DFT results

Crystal	Theory	Remark	Thermochemical threshold energy at 0 K [eV]
gas-phase dissociative electron attachment e⁻ + Zr(CH2SiMe3)Cl3 → ZrCl3⁻ + CH2SiMe3	ωB97M-V//ωB97X-D3(BJ)	not checked against measurements; a ground state's spin is unsure	1.75